Simulation summary

Calculations on LiHg3 (0001) in No. 194 (4.7 Å thick) with LDA yield a mean NN distance of 3.015 Å, a film thickness (nucleus to nucleus) of 2.497 Å and a shortest nearest-neighbor distance of 3.015 Å. With PW91, we obtain for Al4As2S3 in P-6m2 (remark: doubtful) a DOS near E_F (about ±0.4 eV) of 0.209 states/eV per atom. With PBEsol, we obtain for FeIr3 (111) in No. 221 (4.3 Å thick) (remark: doubtful) an electron work function of 5.4 eV. Calculations on In3Al2P5 (11-20) in No. 160 (8.2 Å thick) with PBEsol (remark: doubtful: it includes the strain energy of another functional's geometry) yield an E_surf of 0.7 J m-2.